r2SCAN+rVV10 run on ordered BaTe0.2S0.8 (I4/m) finished: net spin moment = 0.00 μ_B/atom
r2SCAN+rVV10 run on BaInNb2N5 (Pnma) finished: net spin moment = 0.00 μ_B/atom
r²SCAN run on PdGeO4 (Cmmm) finished: formation energy from the elements = -1.09 eV/atom
r2SCAN+U run on Hf2MoO6 (P-1) finished: calculated band gap Eg = 1.54 eV
r²SCAN run on SrNiAlSi2 (R-3m) finished: formation energy from the elements = -0.55 eV/atom
r²SCAN run on Ti6CN3 (P2_1/m) finished: net spin moment = 0.00 μ_B/atom
HSE06 fit to orders, Monte Carlo run on NiSO4 (nickel(II) sulfate) (Cmcm), transition: Néel finished: Néel temperature TN from a fit to HSE06 energies of magnetic orderings = 24 K; vs observed: Néel temperature = 37 K (CrVO4 type)
r2SCAN+rVV10 run on IrV2O7 (C2) finished: atomic volume = 12.3 Å³ per atom